titanium aluminide (TiAl) in P4/mmm, No. 123, L10, [001] uniaxial tension superposed on 2 GPa hydrostatic tension, other stresses relaxed, stress and strain zeroed at the hydrostatic state | DFT (r2SCAN) (remark: past the first instability in r2SCAN) | d(Ti–Al) of the most stretched bond at tensile strain ε = 5% 2.913 angstrom | d(Ti–Al) of the most stretched bond at tensile strain ε = 7.5% 2.942 angstrom | d(Ti–Al) of the most stretched bond at tensile strain ε = 10% 2.972 angstrom | d(Ti–Al) of the most stretched bond at tensile strain ε = 12.5% 3.004 angstrom | d(Ti–Al) of the most stretched bond at tensile strain ε = 15% 3.038 angstrom | d(Ti–Al) of the most stretched bond at tensile strain ε = 17.5% 3.074 angstrom